Task: estimate the ωB97M-V//r2SCAN+rVV10 result for a full inhibitor layer of acetic acid (bound by AcOH + OH* → C2H3O2* + H2O) on amorphous Al2O3 with 7.2 OH per nm² (1.11 nm² cell, 5.4 molecules per nm²) (remark: r2SCAN+rVV10 missed its lab check on layers' densities and losses; one patch of a glass that a learned potential made; the full layer is unfavourable at 200 °C and 100 Pa; the slab has a lower form).
Answer: average ΔE of reaction per molecule -0.38 eV and reaction energy for reinstating the most weakly bound molecule in the layer -0.05 eV

Q: What does RPBE//r2SCAN+rVV10 give for a full inhibitor layer of dichlorodimethylsilane (bound by SiMe2Cl2 → SiC2H5Cl2* + ½ H2) on bare Ru(0001) (1.57 nm² cell, 2.5 molecules per nm²) (remark: r2SCAN+rVV10 missed its lab check on layers' densities and losses; a denser layer of further products may form; a molecule has in effect broken)?
A: The average ΔE of reaction per molecule is 0.87 eV and the reaction energy for reinstating the most weakly bound molecule in the layer is 1.05 eV.

Q: What does ωB97M-V//r2SCAN+rVV10 give for a full inhibitor layer of HCOOH (bound by HCOOH + OH* → CHO2* + H2O) on amorphous SiO2 with 4.1 OH per nm² (1.45 nm² cell, 4.1 molecules per nm²) (remark: r2SCAN+rVV10 missed its lab check on layers' densities and losses; one patch of a glass that a learned potential made; the full layer is unfavourable at 200 °C and 100 Pa; the slab has a lower form)?
A: The average ΔE of reaction per molecule is 0.22 eV and the reaction energy for reinstating the most weakly bound molecule in the layer is 0.31 eV.

Task: estimate the RPBE//r2SCAN+rVV10 result for a full inhibitor layer of diethyl sulfide (bound by Et2S → C4H9S* + ½ H2) on bare Cu(111) (1.48 nm² cell, 2.7 molecules per nm²) (remark: r2SCAN+rVV10 missed its lab check on layers' densities and losses; the full layer is unfavourable at 200 °C and 100 Pa).
Answer: average ΔE of reaction per molecule 1.37 eV and reaction energy for reinstating the most weakly bound molecule in the layer 1.69 eV

Q: What does optB88-vdW//r2SCAN+rVV10 give for a full inhibitor layer of butylsilane (bound by SiH3(nBu) → SiC4H11* + ½ H2) on bare (110) face of tungsten (surface cell area 1.48 nm², 4.7 molecules nm⁻²) (remark: r2SCAN+rVV10 missed its lab check on layers' densities and losses; a denser layer of further products may form)?
A: The average ΔE of reaction per molecule is -2.54 eV and the reaction energy for reinstating the most weakly bound molecule in the layer is -2.51 eV.

Q: What does ωB97M-V//r2SCAN+rVV10 give for a full inhibitor layer of trimethoxy(propyl)silane (bound by Si(nPr)(OMe)3 + H* → SiC5H13O2* + CH4O) on amorphous HfO$_2$ surface with an OH density of 6.7 nm⁻² (surface cell area 1.19 nm², 2.5 molecules nm⁻²) (remark: r2SCAN+rVV10 missed its lab check on layers' densities and losses; one patch of a glass that a learned potential made)?
A: The average ΔE of reaction per molecule is -0.98 eV and the reaction energy for reinstating the most weakly bound molecule in the layer is -0.67 eV.

Q: What does optB88-vdW//r2SCAN+rVV10 give for a full inhibitor layer of pentanenitrile (bound by BuCN → C5H8N* + ½ H2) on TiN(100) (clean surface) (surface cell area 1.78 nm², 2.8 molecules nm⁻²) (remark: r2SCAN+rVV10 missed its lab check on layers' densities and losses)?
A: The average ΔE of reaction per molecule is -1.22 eV and the reaction energy for reinstating the most weakly bound molecule in the layer is -1.26 eV.

Task: estimate the RPBE//r2SCAN+rVV10 result for a full inhibitor layer of butyltrihydroxysilane (bound by Si(nBu)(OH)3 → SiC4H11O3* + ½ H2) on bare (110) face of molybdenum (surface cell area 1.54 nm², 5.2 molecules nm⁻²) (remark: r2SCAN+rVV10 missed its lab check on layers' densities and losses; its electronic state is in doubt).
Answer: average ΔE of reaction per molecule -0.33 eV